formula	space group	case	theory	remark	result	lab value
CdKSbCl6	P312	(11-20) surface plane, slab thickness = 10.3 Å	HSE	-	electron affinity (EA) 3.23 eV	-
pyrite-type SiN2	-	Ga_N center, 1 in every 32 substituted	SCAN	-	total spin magnetic moment of the cell 2 μB; maximum local spin moment 0.590 μB	-
LiKS	-	film, in (100) orientation,, ~13 Å thick, outermost K replaced by Cs	HISS+SOC	-	ionization potential (IP) 4.31 eV	-
InAlPAs	Pmn21	(100) surface, 4.1 Å film	WC	-	ionization potential (IP) 5.62 eV	-
ordered Hf0.5Ti0.5WSi2	Pm	Ta_Ti center, 1 in every 4 substituted	GGA-PBEsol	-	electronic DOS in a window of about ±0.4 eV centered on the Fermi energy 0.417 states/eV per atom	-
BiP	P2/m	neutral V_Bi center, 32-site supercell	r²SCAN	-	electronic DOS in a window of about ±0.4 eV centered on the Fermi energy 0.266 states/eV per atom	-
Ni3Rh2	R-3m	(10-11) surface plane, slab thickness = 6.7 Å	HSE	-	electronic DOS in a window of about ±0.2 eV centered on the Fermi energy 0.392 states/eV per atom; spin polarization ratio near the Fermi energy -22.81 %; maximum local spin moment 1.263 μB	-
Co6HfSi6	P6/mmm	(10-11) surface plane, slab thickness = 3.7 Å	r²SCAN+rVV10	-	electronic DOS in a window of about ±0.2 eV centered on the Fermi energy 0.841 states/eV per atom	-
V3Ba2O9	P2_1	Ta_V center (site 2 of 3), 1 in every 6 substituted	r²SCAN+D3(BJ)-ATM	-	total spin magnetic moment of the cell 2 μB; maximum local spin moment 0.769 μB	-
Al5Co2Ta	I4/mmm	(100) surface plane, slab thickness = 3.9 Å	HSE	-	electronic DOS in a window of about ±0.2 eV centered on the Fermi energy 0.330 states/eV per atom; spin polarization ratio near the Fermi energy -32.48 %; maximum local spin moment 1.772 μB	-
BiCoLa2Ca	P2/m	Ce_La center, 1 in every 12 substituted	r²SCAN	doubtful	ΔE_sub -0.28 eV	-
NiTi6As2	-	film, in (10-10) orientation,, film thickness ~12 Å, plane indexed on the ordered lattice, Hf replacing the outermost Ti atoms	r²SCAN	-	electronic DOS in a window of about ±0.2 eV centered on the Fermi energy 0.693 states/eV per atom; spin polarization ratio near the Fermi energy 5.30 %; maximum local spin moment 0.374 μB	-
Sn4TiPd3La2	C222	In_Sn center (site 2 of 3), 1 in every 12 substituted	r²SCAN+SOC	-	electronic DOS in a window of about ±0.4 eV centered on the Fermi energy 0.517 states/eV per atom	-
AlHg2KS4	I222	(100) surface plane, slab thickness = 12.8 Å	vdW-DF2	-	electron affinity (EA) 4.39 eV	-
AgSbS2	Pnma	(100) surface plane, slab thickness = 12.4 Å	GGA-PBEsol	-	ionization potential (IP) 5.55 eV	-
AlZnCoRh	F-43m	(110) surface plane, slab thickness = 10.3 Å	HSE12s	-	electron work function 4.56 eV	-
V2TiN	P4/nmm	Hf_Ti center, 1 in every 8 substituted	r²SCAN	-	a-axis lattice constant 3.044 Å; cell parameter along the c axis 10.17 Å; average nearest-neighbor distance at the 5-coordinate dopant site 2.189 Å; ΔV_atom/V_atom 1.334 %	-
ZnCd2S2Te	P3m1	In_Cd center (site 4 of 4), 6.25% In doping	vdW-DF-cx	doubtful: the moment doesn't fit the electron count, so bands are partly filled on this k-mesh	total spin magnetic moment of the cell 0.612 μB; maximum local spin moment 0.170 μB	-
Al2GaTi3	C2/m	(100) surface plane, slab thickness = 12.6 Å	SevenNet-0 (machine-learned potential)	-	surface energy per unit area 1.85 J/m2	-
Mo8W2Nb	C2/m	-	r²SCAN	-	a-axis lattice constant 13.05 Å; lattice parameter b 4.475 Å; cell parameter along the c axis 6.898 Å	-
Bi2Ti6As	P31m	-	GGA-PBEsol	-	electronic DOS in a window of about ±0.4 eV centered on the Fermi energy 0.956 states/eV per atom	-
ZnCoZrSc	F-43m	-	WC	-	heat of formation -0.29 eV atom⁻¹	-
LaSrO4	C2/m	-	HSE	-	heat of formation -2.25 eV atom⁻¹	-
AlAgGeSe4	I-4	neutral V_Ge center, 35-site supercell	ωB97X	-	theoretical largest eigenvalue gap in the neighborhood of the Fermi level 6.594 eV; theoretical highest occupied to lowest unoccupied eigenvalue gap 6.594 eV	undoped AlAgGeSe4 (phase not stated): band gap 2.02 eV
stannite CdAg2GeSe4	I-42m	(100) surface plane, slab thickness = 8.8 Å	HISS+SOC	-	electron affinity (EA) 4.94 eV	-
B2 MoW	Pm-3m	-	r²SCAN	-	a-axis lattice constant 3.159 Å	-
Zr3AlC	Cmcm	Na substituting for Zr (15-fold site), 1 in 18	r²SCAN	-	ΔE_sub 3.20 eV	-
PtTa2	I4/mmm	(101) surface plane, slab thickness = 13.7 Å	GGA-PBEsol	-	surface energy per unit area 2.83 J/m2	-
Ga4PtIr3Sr2	P-4m2	Si_Ga center (site 1 of 3), 1 in every 16 substituted	GGA-PBEsol	-	electronic DOS in a window of about ±0.4 eV centered on the Fermi energy 0.386 states/eV per atom	-
ordered MoVS1.5Se2.5	Pm	Bi_V center (site 2 of 2), 1 in every 4 substituted	GGA-PBEsol	doubtful	total spin magnetic moment of the cell 0.716 μB	-
AlCu2Ta	P4mm	(110) surface plane, slab thickness = 9.9 Å	r²SCAN+SOC	-	surface energy per unit area 2.09 J/m2	-
SnGa2La5	I4/mcm	neutral Ga_La center (14-fold site), pure-element reservoirs, 32-atom supercell	MS0	doubtful: it includes the strain energy of another functional's geometry	energy of formation 0.42 eV	-